According to v2-sregTM, orthorhombic ZrTiPt2Si2(010) surface (space group Pmc21) (14.9 Å film) has an electronic DOS in a window of about ±0.2 eV centered on the Fermi energy of 0.574 states/eV per atom.

At the GGA-PBEsol level, In substituting for Ag (In(Ag)) in orthorhombic Ti3AgCu4 (space group Pmm2) (1 in 4) shows a substitution energy of -0.1 eV.